DFT results

With WC, we obtain for the (110) SnHfS₄ surface in No. 88 (4.4 Å film) (remark: doubtful: it includes the strain energy of another functional's geometry) a surface energy σ of 0.31 J/m2. Calculations on the (112̄0) delta-WN surface (14.2 Å film) with WC (remark: doubtful: it includes the strain energy of another functional's geometry) yield a surface energy σ of 2.01 J/m2. With DFT (PBE), we obtain for the (100) TiNb surface in No. 65 (8.1 Å film) (remark: doubtful: it includes the strain energy of another functional's geometry) a surface energy σ of 1.90 J/m2. Calculations on the (101) face of rutile (TiO₂) (9.9 Å film) with DFT (PBEsol) yield a surface energy σ of 1.11 J/m2. When TiO2 (rutile, P42/mnm) is measured, the mean surface energy is 2.2 J/m² (anhydrous surface). With r2SCAN meta-GGA, we obtain for the (100) MnP-type CrP surface (8.0 Å film) (remark: doubtful: it includes the strain energy of another functional's geometry) a surface energy σ of 2.38 J/m2. Calculations on the (001) rutile SnO₂ surface in No. 136 (4.8 Å film) with DFT (PBEsol) yield a surface energy σ of 2.15 J/m2. Calculations on the (11-20) surface of Al5PAs3Sb in R3m (6.1 Å film) with PBE+D3(BJ) (remark: doubtful: it includes the strain energy of another functional's geometry) yield a surface energy σ of 0.93 J/m2. With PET-OMat-S (machine-learned potential), we obtain for the (100) ordered In₀.₂Ga₀.₈As surface in No. 44 (6.2 Å film) a surface energy σ of 0.54 J/m2. Calculations on the (100) tetragonal Al₃Zr surface (8.0 Å film) with PET-MAD-S 1.6 (machine-learned potential) yield a surface energy σ of 1.75 J/m2. With MACE-MPA-0+D3(BJ) (machine-learned potential), we obtain for the (101̄0) AlIn₅N₆ surface in No. 157 (5.2 Å film) a surface energy σ of 1.78 J/m2. With RPBE, we obtain for the (112̄0) PbAs₂O₆ surface in No. 162 (5.0 Å film) (remark: doubtful: it includes the strain energy of another functional's geometry) a surface energy σ of 0.19 J/m2. With MACE-MPA-0 (machine-learned potential), we obtain for the (001) pyrite PdSe₂ surface (12.7 Å film) a surface energy σ of 0.19 J/m2. Calculations on the (001) surface of Ni in Fm-3m (3.5 Å film) with DFT (PBEsol) yield a surface energy σ of 2.58 J/m2. Measurements on Ni (Fm-3m) find a mean surface energy of 2.28 J/m². Calculations on the (112̄0) ordered InP₀.₆Sb₀.₄ surface in No. 160 (6.5 Å film) with r2SCAN meta-GGA yield a surface energy σ of 0.55 J/m2. With optB86b-vdW+U, we obtain for the (100) TiNbO₄ surface in No. 119 (7.9 Å film) (remark: doubtful: it includes the strain energy of another functional's geometry) a surface energy σ of 1.21 J/m2. Calculations on the (112̄0) Si₂CGe surface in No. 160 (6.7 Å film) with DFT-LDA (remark: doubtful: it includes the strain energy of another functional's geometry) yield a surface energy σ of 0.93 J/m2.